tetragonal intermetallic TaNb14Rh [P4/mmm, No. 123] by r²SCAN => bulk modulus B 185 GPa
orthorhombic La5As4Te [Immm, No. 71] by r2SCAN+rVV10 => reflectivity at 450 nm 33 %, reflectivity at 550 nm 32 %, reflectivity at 633 nm 34 %, reflectivity at 650 nm 34 %
orthorhombic francium copper thorium sulfide FrCuThS3 [Cmcm, No. 63] by r2SCAN+rVV10 => formation energy from the elements -1.69 eV atom⁻¹
Hf12TiAl3 [P4/mmm] by r²SCAN => bandwidth of hyperbolic dispersion 0.00 eV, average interband contribution to Im(ε) in the 800–2500 nm range 53
rhombohedral rubidium ytterbium iodide Rb4YbI6 [R-3c, No. 167] by r2SCAN+rVV10 => ⟨q_Bader⟩(Rb) 0.83 e, ⟨q_Bader⟩(Yb) 1.47 e, ⟨q_Bader⟩(I) -0.80 e
monoclinic TlZnAsO4 [P2_1, No. 4] by r²SCAN => thallium 6s occupation number per atom 1.9, occupied Tl 6s band center relative to the valence band maximum -2.45 eV, thallium 6p occupation number per atom 0.5, occupied Tl 6p band center relative to the valence band maximum -2.73 eV, zinc 3d occupation number per atom 9.9, occupied Zn 3d band center relative to the valence band maximum -4.28 eV
trigonal intermetallic RhPt2Ga2 [P-3m1, No. 164] by r²SCAN => interband part of Im ε(ω) at a photon energy of 3 eV 12, interband part of Im ε(ω) at a photon energy of 5 eV 7.4
Na2Li2MnO4 [C2/m] by r2SCAN+U => effective mass of holes in the b direction 1.3 m_e, m_h* (6° from c*) 2.5 m_e
ScCo3B [Pm-3m] by r²SCAN => DOS at the Fermi level 0.31 per eV per atom
monoclinic intermetallic Zr4Rh5Ir [C2/m, No. 12], 193Ir Mössbauer spectrum by r²SCAN => isomeric shift of iridium referred to Ir metal 1.27 mm/s
monoclinic gallium thorium chloride Ga2ThCl6 [P2_1/c, No. 14] by r2SCAN+rVV10 => chlorine 3p occupation number per atom 5.3, occupied Cl 3p band center relative to the valence band maximum -2.07 eV
tetragonal rhodium copper germanide RhCuGe [P4/nmm, No. 129] by r²SCAN => G-modulus 61.4 GPa, elastic modulus 166 GPa, Poisson's ratio ν 0.35, density 9.85 g/cm3, bulk modulus of elasticity 186 GPa, universal elastic anisotropy index 1.2
trigonal zinc sulfide ZnS [P3m1, No. 156] by r2SCAN+SOC => spin-splitting energy ΔE (VB) 0.00 meV, spin-splitting energy ΔE (CB) 0.00 meV
trigonal TlMnGeCl6 [P312, No. 149] by r2SCAN+U+rVV10 => ⟨q_Bader⟩(Tl) 0.80 e, ⟨q_Bader⟩(Mn) 1.46 e, ⟨q_Bader⟩(Ge) 1.48 e, ⟨q_Bader⟩(Cl) -0.62 e
cubic potassium rhenium chloride KReCl6 [F-43m, No. 216] by r2SCAN+rVV10 => potassium 3p occupation number per atom 6.0, occupied K 3p band center relative to the Fermi level -12.59 eV, rhenium 5d occupation number per atom 4.8, occupied Re 5d band center relative to the Fermi level -3.87 eV, chlorine 3p occupation number per atom 5.3, occupied Cl 3p band center relative to the Fermi level -2.78 eV
CH4MoN2O4 [P2/c] by r2SCAN+rVV10 => NN N–H separation 1.01 Å, NN C–O separation 1.28 Å, NN Mo–O separation 1.71 Å
orthorhombic SrLaCuSe2S [Cmcm, No. 63] by r2SCAN+rVV10 => formation energy from the elements -1.87 eV atom⁻¹
Sc3Ag2Al [P4/mmm] by r²SCAN (remark: metallic, and in good metals electrons carry most of the heat) => Pugh ratio (K/G) 2.21, compressional wave velocity 5.12 km s⁻¹, shear wave velocity 2.72 km s⁻¹, mean sound velocity v_m 3.04 km s⁻¹, T_Debye 335 K, glass limit of κ_lat 0.80 W/(m K)
trigonal Sr2SF2 [P-3m1, No. 164] by r2SCAN shifted to the HSE06 gap => refractive index extrapolated to infinite wavelength 1.77, ion-clamped dielectric constant 3.12, optical constant n at 589 nm 1.80, optical birefringence (λ → ∞) 0.010, birefringence value (Δn) at λ = 589 nm 0.010, V-number 32
monoclinic CoSeCl [P2_1/m, No. 11] by r2SCAN+rVV10 shifted to the HSE06 gap => n(589 nm) nearly ⊥ ab 2.72, index of refraction along b at a wavelength of 589 nm 3.27, refractive index for 589 nm light polarised at an angle of 6° to the a-axis 3.27
orthorhombic sodium plutonium oxide Na2PuO4 [Pbam, No. 55] by r2SCAN+U => volume magnetization μ_0M 0.25 T
antifluorite K2IrBr6 by HSE06 => max. abs. magnetic moment per Ir atom (within atomic spheres) 0.52 μ_B
monoclinic thallium plutonium vanadium oxide TlPuV2O8 [C2/m, No. 12] by r²SCAN => conduction-band density-of-states effective mass 22 m_e, conduction-band effective DOS at 300 K 2.7e+21 cm^-3, gap to the next-higher conduction band in the same spin channel 0.06 eV, energy distance to the bottom of the conduction band of opposite spin 0.41 eV, hole eff. mass 3.4 m_e, hole density-of-states effective mass 4.0 m_e
cubic intermetallic TiFeRuRh [F-43m, No. 216] by r²SCAN => volume magnetization μ_0M 1.00 T, Fermi-level spin polarization -25 %